* wurtzite AlN (P63mc), Ca on Al's site, charge +1, spin 1, about Cs symmetry, nucleus: Al with 4 N at 1.86 to 1.91 Å, 1.91 Å from the atom with the most spin, mean of 2 alike: DD-PBE0 on HSE06 geometries e²qQ/h of ²⁷Al 6.58 MHz, N↑ − N↓ in the atom's Voronoi cell -0.004 electrons
* α-Al2O3, Hf(Al)-V(Al), charge -3, spin 1/2, about C1 symmetry, nucleus: Al with 6 O at 1.81 to 2.03 Å, 3.57 Å from the atom with the most spin: HSE06 (remark: the sign means little, as η is near 1) e²qQ/h of ²⁷Al -4.81 MHz, η 0.90